First-principles data

r2SCAN meta-GGA predicts that migration of the Ge_{Al}–Vac_{Al} pair in corundum (alumina) (path: the lowest for long-range travel within one plane, charge -2) (remark: a rival form or path lies close; not checked against measurements) has a migration barrier at a hydrostatic volumetric strain of -1.5% of 2.322 eV, a migration barrier at a hydrostatic volumetric strain of +1.5% of 2.227 eV, a migration energy at -2% biaxial strain in the (001) plane of 2.070 eV, a migration energy at +2% biaxial strain in the (001) plane of 2.381 eV, an E_m under [100] uniaxial stress at -1% strain (most favourable orientation) of 2.198 eV and an E_m under [100] uniaxial stress at +1% strain (most favourable orientation) of 2.248 eV.